{"formula": "InAl2P2As", "sg": "I-4m2", "case": "-4.5% biaxial strain in the (110) plane", "xc": "WC", "calculated minimum direct energy gap [eV]": 1.323}
{"formula": "Ba2H3Br", "sg": "P-3m1, no. 164", "xc": "HISS", "calculated minimum direct energy gap [eV]": 3.783}
{"formula": "Cs2SiH6", "sg": "Fm-3m, no. 225", "xc": "hybrid DFT (HSE06)", "calculated minimum direct energy gap [eV]": 3.774}
{"formula": "InGaBr6", "sg": "C2", "xc": "HSE06+D3(BJ)", "calculated minimum direct energy gap [eV]": 3.797, "hole effective mass mh* harmonically averaged over directions [m0]": 1.407, "VRH shear modulus G [GPa]": 10.10, "E_Hill [GPa]": 25.64, "ν_VRH": 0.270}
{"formula": "Ag2B2SeTe3", "sg": "C2, no. 5", "xc": "hybrid DFT (HSE06)", "calculated minimum direct energy gap [eV]": 1.787}
{"formula": "hexagonal GeSb4Te7", "case": "uniaxial strain ε = +1.6% along [1-100]", "xc": "r²SCAN+rVV10", "calculated minimum direct energy gap [eV]": 0.250}
{"formula": "SrMg7O8", "sg": "P3m1, no. 156", "xc": "r²SCAN0+SOC", "calculated minimum direct energy gap [eV]": 5.913}
{"formula": "SrPbO2", "sg": "Pmmn", "xc": "DD-r²SCANH", "calculated minimum direct energy gap [eV]": 2.855}
{"formula": "Cs2Hg3Pb2S8", "sg": "P-1, no. 2", "xc": "r²SCAN+rVV10", "calculated minimum direct energy gap [eV]": 1.468}
{"formula": "CsCuS", "sg": "Cmcm, no. 63", "case": "uniaxial strain ε = -1.2% along [010]", "xc": "hybrid DFT (HSE06)", "calculated minimum direct energy gap [eV]": 2.702}
{"formula": "wurtzite ZnS", "case": "+1% equibiaxial strain in (10-10)", "experimental value": "unstrained ZnS (2H, P63mc): band gap = 3.91 eV (2 K, gap at Gamma)", "xc": "M06-2X", "calculated minimum direct energy gap [eV]": 6.021}
{"formula": "zinc blende Si0.5Ge0.5", "case": "+1% strain along [110], no Poisson relaxation", "xc": "HSEsol", "calculated minimum direct energy gap [eV]": 2.369}